DFT results

The reaction MoF6 → MoF5* + F* at a full inhibitor layer of butylphosphonic acid (bound by BuPO3H2 + OH* → PC4H10O3* + H2O; 3.4 per nm²) on amorphous SiO2 with 4.1 OH per nm² (1.45 nm² cell, gas at 10 Pa) was studied in transition-state theory on rev-vdW-DF2//r2SCAN+rVV10 (remark: not checked against measurements; an unconfirmed saddle; one patch of a glass that a learned potential made; the slab has a lower form; with estimated vibrations), where its log10 of the forward rate constant from the adsorbed state (s⁻¹) at 400 °C equals -0.2.

Within transition-state theory on optB88-vdW//r2SCAN+rVV10, the reaction [C7H5O]* + HfCp(NMe2)3 → NMe2* + [C7H5O]Hf(C5H5)(NMe2)2* (HfCp(NMe2)3 = (cyclopentadienyl)tris(dimethylamido)hafnium) at a full inhibitor layer of benzaldehyde (bound by benzaldehyde → C7H5O* + ½ H2; 2.5 per nm²), less one molecule per cell, on Ru(0001) (clean surface) (1.57 nm² supercell, gas pressure 10 Pa) (remark: not checked against measurements; an unconfirmed saddle; with estimated vibrations) is found to have a log10 of the forward rate constant from the adsorbed state (s⁻¹) at 250 °C of -4.2.

The reaction aniline → C6H6N* + H* (by C-H scission) on bare WC(0001), ending in W (0.88 nm² supercell, gas pressure 10 Pa) was studied in transition-state theory on rev-vdW-DF2//r2SCAN+rVV10 (remark: this method missed its lab check on sticking probabilities; with estimated vibrations), where its log10 of the forward rate constant from the adsorbed state (s⁻¹) at 250 °C equals 3.0.

Within transition-state theory on rev-vdW-DF2//r2SCAN+rVV10, the reaction Mo(PhEt)2 → Mo(PhEt)* + PhEt* (Mo(PhEt)2 = bis(ethylbenzene)molybdenum) at a full inhibitor layer of ethanol (bound by EtOH → C2H5O* + ½ H2; 6.7 per nm²), less one molecule per cell, on clean TiN (100) facet (1.78 nm² supercell, gas pressure 10 Pa) (remark: not checked against measurements; from a constrained structure, not a true saddle; with estimated vibrations) is found to have a log10 of the forward rate constant from the adsorbed state (s⁻¹) at 250 °C of -21.0.

The reaction [C6H6N]* + HfCl4 → Cl* + [C6H6N]HfCl3 at a full inhibitor layer of aniline (bound by aniline + OH* → C6H6N* + H2O; 4.2 per nm²), less one molecule per cell, on Cu2O(100) model of the Cu native oxide, with 5.6 bridging OH sites per nm² (1.43 nm² supercell, gas pressure 10 Pa) was studied in transition-state theory on rev-vdW-DF2//r2SCAN+rVV10 (remark: not checked against measurements; a surface atom is drawn up, over an unknown barrier; from a constrained structure, not a true saddle; the products lie above the transition state; with estimated vibrations), where its log10 of the forward rate constant from the adsorbed state (s⁻¹) at 250 °C equals 3.0.

The reaction [C6H4N3]* + Ru(tmm)(CO)3 → [C6H4N3]Ru(tmm)(CO)2* + CO (Ru(tmm)(CO)3 = tricarbonyl(trimethylenemethane)ruthenium) at a full inhibitor layer of benzotriazole (bound by benzotriazole + NH2* → C6H4N3* + NH3; 3.4 per nm²) on amorphous Si3N4 with 4.3×10¹⁴ cm⁻² NH2 and 4.3×10¹⁴ cm⁻² NH (1.16 nm² supercell, gas pressure 10 Pa) was studied in transition-state theory on HSE06-D3(BJ)//r2SCAN+rVV10 (remark: not checked against measurements; from a constrained structure, not a true saddle; its edge-sharing tetrahedra may be unusually reactive; one patch of a glass that a learned potential made; the slab has a lower form; with estimated vibrations), where its log10 of the forward rate constant from the adsorbed state (s⁻¹) at 250 °C equals -27.8.

The reaction Hhfac → C5HF6O2* + H* (by C-H scission; Hhfac = hexafluoroacetylacetone (enol)) on W(110) (clean surface) (1.13 nm² supercell, gas pressure 10 Pa) was studied in transition-state theory on rev-vdW-DF2//r2SCAN+rVV10 (remark: this method missed its lab check on sticking probabilities; with estimated vibrations), where its log10 of the forward rate constant from the adsorbed state (s⁻¹) at 250 °C equals 3.5.

The reaction [C2H3O2]* + AlMe2(OiPr) → Me* + [C2H3O2]AlMe(OiPr)* (AlMe2(OiPr) = isopropoxodimethylaluminium) at a full inhibitor layer of acetic acid (bound by AcOH + OH* → C2H3O2* + H2O; 5.4 per nm²) on amorphous Al2O3 with 7.2 OH/nm² (1.11 nm² supercell, gas pressure 10 Pa) was studied in transition-state theory on rev-vdW-DF2//r2SCAN+rVV10 (remark: not checked against measurements; one patch of a glass that a learned potential made; the reference layer relaxed to a lower form; the slab has a lower form; with estimated vibrations), where its log10 of the forward rate constant from the adsorbed state (s⁻¹) at 250 °C equals -10.4.

The reaction HfCl4 → HfCl3* + Cl* at a full inhibitor layer of butanethiol (bound by BuSH → C4H9S* + ½ H2; 6.1 per nm²) on bare Co(0001) (1.47 nm² cell, gas at 10 Pa) was studied in transition-state theory on optB88-vdW//r2SCAN+rVV10 (remark: not checked against measurements; an inhibitor lifts off the surface, over an unknown barrier; from a constrained structure, not a true saddle; includes a rearrangement of the surface; with estimated vibrations), where its log10 of the forward rate constant from the adsorbed state (s⁻¹) at 250 °C equals -10.7.

Within transition-state theory on ωB97M-V//r2SCAN+rVV10, the reaction MeSH → SMe* + H* (by S-H scission; MeSH = methanethiol) on amorphous HfO2 with 6.7 OH/nm² (1.19 nm² supercell, gas pressure 10 Pa) (remark: r2SCAN+rVV10 missed its lab check on sticking probabilities; one patch of a glass that a learned potential made; other bonds change too; with estimated vibrations) is found to have a log10 of the forward rate constant from the adsorbed state (s⁻¹) at 250 °C of 7.8.

The reaction BuSH → SBu* + H* (by S-H scission; BuSH = butanethiol) on model Ru native oxide: disordered RuO2 overlayer on Ru(0001), 3.8 OH per nm² (1.57 nm² supercell, gas pressure 10 Pa) was studied in transition-state theory on rev-vdW-DF2//r2SCAN+rVV10 (remark: this method missed its lab check on sticking probabilities; its electronic state is in doubt; one patch of a glass that a learned potential made), where its log10 of the forward rate constant from the adsorbed state (s⁻¹) at 250 °C equals 10.7.

The reaction O-[C3H9Si]* + HfCl4 → O-HfCl3* + [C3H9Si]Cl at a full inhibitor layer of (dimethylamino)trimethylsilane (bound by SiMe3(NMe2) + H* → SiC3H9* + C2H7N; 3.9 per nm²), less one molecule per cell, on amorphous Ta2O5 with 4.7 OH per nm² (1.27 nm² cell, gas at 10 Pa) was studied in transition-state theory on HSE06-D3(BJ)//r2SCAN+rVV10 (remark: not checked against measurements; one patch of a glass that a learned potential made; the slab has a lower form; with estimated vibrations), where its log10 of the forward rate constant from the adsorbed state (s⁻¹) at 250 °C equals -7.7.

The reaction HfCl4 → HfCl3* + Cl* at a full inhibitor layer of butanethiol (bound by BuSH → C4H9S* + H*; 5.1 per nm²) on clean (001) surface of C54-TiSi2 (1.57 nm² supercell, gas pressure 10 Pa) was studied in transition-state theory on rev-vdW-DF2//r2SCAN+rVV10 (remark: not checked against measurements; an unconfirmed saddle; the inhibitors move aside, over an unknown barrier; the slab has a lower form; with estimated vibrations), where its log10 of the forward rate constant from the adsorbed state (s⁻¹) at 250 °C equals -11.9.

Within transition-state theory on HSE06-D3(BJ)//r2SCAN+rVV10, the reaction C3H9Si* + H2 → C3H10Si + H* at a full inhibitor layer of (dimethylamino)trimethylsilane (bound by SiMe3(NMe2) + H* → SiC3H9* + C2H7N; 3.4 per nm²) on amorphous TiO2 with 4.1 OH/nm² (1.46 nm² supercell, gas pressure 10 Pa) (remark: r2SCAN+rVV10 missed its lab check on layers' densities and losses; one patch of a glass that a learned potential made; with estimated vibrations) is found to have a log10 of the forward rate constant from the adsorbed state (s⁻¹) at 250 °C of -11.1.

The reaction Ru(tmm)(CO)3 → RuC7H6O3* (in which its C bonds to the surface's O; Ru(tmm)(CO)3 = tricarbonyl(trimethylenemethane)ruthenium) on hydroxylated (-111) surface of monoclinic ZrO2, with 4.5 bridging OH groups per nm² (1.33 nm² supercell, gas pressure 10 Pa) was studied in transition-state theory on optB88-vdW//r2SCAN+rVV10 (remark: r2SCAN+rVV10 missed its lab check on sticking probabilities; with estimated vibrations), where its log10 of the forward rate constant from the adsorbed state (s⁻¹) at 250 °C equals 5.0.

Within transition-state theory on ωB97M-V//r2SCAN+rVV10, the reaction B2H6 → B2H5* + H* (opening one of the surface's Si-Si bonds) on Si(100)-(2×1), with one H on each dimer atom (1.18 nm² cell, gas at 10 Pa) (remark: r2SCAN+rVV10 missed its lab check on sticking probabilities; a lower path may exist; with estimated vibrations) is found to have a log10 of the forward rate constant from the adsorbed state (s⁻¹) at 250 °C of -19.4.

Within transition-state theory on optB88-vdW//r2SCAN+rVV10, the reaction Ru(tmm)(CO)3 → Ru(tmm)(CO)2* + CO* (Ru(tmm)(CO)3 = tricarbonyl(trimethylenemethane)ruthenium) at a full inhibitor layer of 2,2,6,6-tetramethyl-3,5-heptanedione (enol) (bound by Hthd → C11H19O2* + ½ H2; 1.3 per nm²) on Cu(111) (clean surface) (1.48 nm² supercell, gas pressure 10 Pa) (remark: not checked against measurements; from a constrained structure, not a true saddle; the inhibitors move aside, over an unknown barrier; the top may be a constrained point on the way into the layer; with estimated vibrations) is found to have a log10 of the forward rate constant from the adsorbed state (s⁻¹) at 250 °C of 7.1.

The reaction O-H* + Ge2H6 → O-GeH3* + GeH4 on amorphous Si2N2O with surface coverages of 1.7 nm⁻² for NH2, 3.4 nm⁻² for OH and 3.4 nm⁻² for NH (1.18 nm² supercell, gas pressure 10 Pa) was studied in transition-state theory on HSE06-D3(BJ)//r2SCAN+rVV10 (remark: r2SCAN+rVV10 missed its lab check on sticking probabilities; a lower path may exist; its edge-sharing tetrahedra may be unusually reactive; one patch of a glass that a learned potential made; the saddle may be that of another motion; the slab has a lower form; with estimated vibrations), where its log10 of the forward rate constant from the adsorbed state (s⁻¹) at 250 °C equals -5.2.